DFT results

PBEsol run on Zr2NiGeSi [#12] finished: lowest optical phonon at the zone centre (negative if imaginary) = 87.94 cm⁻¹
PET-OMat-S (machine-learned potential) run on Hf8Co4As3P [#8] finished: lowest optical phonon at the zone centre (negative if imaginary) = 80.37 cm⁻¹
PET-OMAD-S+D3(BJ) (machine-learned potential) run on C28H16S2 [#14], at 1.5 GPa finished: lowest optical phonon at the zone centre (negative if imaginary) = 29.41 cm⁻¹
PET-OMat-S (machine-learned potential) run on Mn4Pt5 [I4/mmm] finished: lowest optical phonon at the zone centre (negative if imaginary) = 49.53 cm⁻¹